Simulation summary

We ran SevenNet-0 (machine-learned potential) on tetragonal Zr4FeIr3 (No. 139) and found that its elastic constant C11 is 171.0 GPa, its elastic constant C12 is 121.3 GPa, its elastic constant C13 is 155.7 GPa, its elastic constant C33 is 173.6 GPa and its elastic constant C44 is 20.56 GPa.
When tetragonal TaPd2Cu (No. 139) is calculated with EAM (force field) (remark: doubtful: it relaxed to a cell whose proportions differ from the given one's by over 8%), the elastic constant C11 is 237.1 GPa, the elastic constant C12 is 244.5 GPa, the elastic constant C13 is 161.3 GPa, the elastic constant C33 is 233.3 GPa and the elastic constant C44 is 58.82 GPa.
When HfRhGa (P-62m) is calculated with PBEsol, the elastic constant C11 is 263.2 GPa, the elastic constant C12 is 132.0 GPa, the elastic constant C13 is 165.5 GPa, the elastic constant C33 is 136.4 GPa and the elastic constant C44 is 83.47 GPa.
We ran r2SCAN on Ag2BiGaS4 (I-42m) (remark: doubtful: the cell is unstable against strain in DFT) and found that its elastic constant C11 is 73.39 GPa, its elastic constant C12 is 62.36 GPa, its elastic constant C13 is 50.87 GPa, its elastic constant C33 is 62.33 GPa and its elastic constant C44 is 10.91 GPa.
When cubic CuIrCoSn (No. 216) is calculated with SevenNet-0 (machine-learned potential), the elastic constant C11 is 189.2 GPa, the elastic constant C12 is 191.7 GPa and the elastic constant C44 is 45.51 GPa.
When PtAu2AgIn2 (R3m) is calculated with PET-OMat-S (machine-learned potential), the elastic constant C11 is 80.54 GPa, the elastic constant C12 is 81.27 GPa, the elastic constant C13 is 78.17 GPa, the elastic constant C33 is 101.2 GPa and the elastic constant C44 is 28.75 GPa.
When rhombohedral Cu6Ge (No. 166) is calculated with PET-MAD-S 1.6 (machine-learned potential), the elastic constant C11 is 229.8 GPa, the elastic constant C12 is 103.2 GPa, the elastic constant C13 is 70.05 GPa, the elastic constant C33 is 248.3 GPa and the elastic constant C44 is 26.72 GPa.
We ran r2SCAN on rhombohedral Hf2Mg2C (No. 166) (remark: doubtful: the cell is unstable against strain in DFT) and found that its elastic constant C11 is 135.8 GPa, its elastic constant C12 is 107.2 GPa, its elastic constant C13 is 19.13 GPa, its elastic constant C33 is 158.8 GPa and its elastic constant C44 is -435.3 GPa.